DFT results

With HSE, we obtain for a (101) film of CaY4Pt5 (about 10 Å thick ({510} on the underlying cubic axes), with Au for the outermost Pt) an electron work function of 3.56 eV.
With GGA-PBEsol, we obtain for a (100) slab of BaFeSi3 (I4mm, No. 107) (10.6 Å film) an electron work function of 3.27 eV.